h-BN (space group P63/mmc), Be on B's site next to N on B's site, at the measured lattice, charge +1 | r²SCAN (remark: such values missed their lab check, which had only other elements) | initial-state B 1s binding-energy shift from the perfect crystal (one atom 3.8 Å from the defect's centre, the higher in value of 2 sorts there) 1.84 eV